Compound; Functional; Work of separation (WoS) [J m-2]; Minimum interfacial distance [Å]; Interface dipole potential step ΔV [eV]
NbFeSb (110) on top of Ca2Si (011); r²SCAN+rVV10; 1.98; 2.52; 1.75
PbSe (100) on top of NiBr2 (0001); r²SCAN+rVV10; 0.31; 3.69; -0.24